Simulation summary

Compound & System & Functional & Remark & Result \\
\hline
amorphous HfO2 with 6.7 OH per nm² & reaction O-H* + Hf(NMe2)4 → O-Hf(NMe2)3* + HNMe2 (Hf(NMe2)4 = tetrakis(dimethylamido)hafnium) at a full inhibitor layer of imidazole (bound by imidazole + OH* → C3H3N2* + H2O; 3.3 per nm²), 1.19 nm² cell, gas at 10 Pa & transition-state theory on HSE06-D3(BJ)//r2SCAN+rVV10 & not checked against measurements; one patch of a glass that a learned potential made; with estimated vibrations & lg(k$_{rev}$/s⁻¹), T = 250 °C 12.1; base-10 logarithm of the reactive sticking coefficient, 250 °C 0.0 \\
clean ruthenium (0001) surface & tetrakis(dimethylamido)hafnium adsorbed on a full inhibitor layer of octylphosphonic acid (bound by OctPO3H2 → PC8H18O3* + ½ H2; 5.7 per nm²), 1.57 nm² cell & transition-state theory on optB88-vdW//r2SCAN+rVV10 & not checked against measurements; with estimated vibrations & log10(k$_{des}$/s⁻¹) for molecular desorption at 150 °C 10.9; log10(k$_{des}$/s⁻¹) for molecular desorption at 250 °C 12.5 \\
TiN(100) (clean surface) & reaction [C6H6N]* + ZrCp(NMe2)3 → NMe2* + [C6H6N]Zr(C5H5)(NMe2)2 (ZrCp(NMe2)3 = (cyclopentadienyl)tris(dimethylamido)zirconium) at a full inhibitor layer of aniline (bound by aniline → C6H6N* + ½ H2; 4.5 per nm²), 1.78 nm² cell & r2SCAN+rVV10 & not checked against measurements; from a constrained structure, not a true saddle & transition-state level, with the zero of energy at the separated reactants 4.82 eV \\
bare W(110) & reaction [C4H9S]* + HfCp(NMe2)3 → NMe2* + [C4H9S]Hf(C5H5)(NMe2)2 (HfCp(NMe2)3 = (cyclopentadienyl)tris(dimethylamido)hafnium) at a full inhibitor layer of butanethiol (bound by BuSH → C4H9S* + ½ H2; 6.1 per nm²), less one molecule per cell,, 1.48 nm² cell, gas at 10 Pa & transition-state theory on rev-vdW-DF2//r2SCAN+rVV10 & not checked against measurements; from a constrained structure, not a true saddle; the final products' energy is unknown; the reference layer relaxed to a lower form; with estimated vibrations & log10 of the net rate per site in s⁻¹ at 150 °C, ignoring competing reactions -95.8; log10 of the net rate per site in s⁻¹ at 250 °C, ignoring competing reactions -78.8; log10 of the net rate per site in s⁻¹ at 350 °C, ignoring competing reactions -67.3 \\
β-Si3N4(0001) with 6.0 OH and 6.0 NH per nm², carrying the product of Ru(chd)(CO)3 → Ru(chd)(CO)2* + CO & H2 adsorbed, 1.50 nm² cell & rev-vdW-DF2//r2SCAN+rVV10 & not checked against measurements; the reference surface relaxed to a lower form; the slab has a lower form & adsorption energy for molecular (undissociated) adsorption, negative if favourable -0.07 eV \\
amorphous SiO$_2$ (4.1 OH per nm²) after chemisorption of cyclopentadienylcobalt dicarbonyl as O-Co(CO)$_2$* at O-H* sites with release of CpH & reaction Co(CO)2* + H2 → CoH(CO)2* + H* (with that H on an atom that held the fragment), 1.45 nm² cell, gas at 10 Pa & transition-state theory on optB88-vdW//r2SCAN+rVV10 & not checked against measurements; a higher saddle may lie on the way; a lower path may exist; one patch of a glass that a learned potential made; other bonds change too; the precursor's own reaction is doubtful; the product can fall back, so it assumes a further step that takes 1 s; the slab has a lower form; with estimated vibrations & log10 of the net rate per site in s⁻¹ at 150 °C, ignoring competing reactions -13.5; log10 of the net rate per site in s⁻¹ at 250 °C, ignoring competing reactions -12.9; log10 of the net rate per site in s⁻¹ at 350 °C, ignoring competing reactions -12.4; log10 of the net rate per site in s⁻¹ at 450 °C, ignoring competing reactions -12.1 \\
clean copper (111) surface & dicarbonyl(cyclopentadienyl)cobalt adsorbed on a full inhibitor layer of butanethiol (bound by BuSH → C4H9S* + ½ H2; 6.1 per nm²), 1.48 nm² cell & rev-vdW-DF2//r2SCAN+rVV10 & not checked against measurements & adsorption energy for molecular (undissociated) adsorption, negative if favourable -0.35 eV \\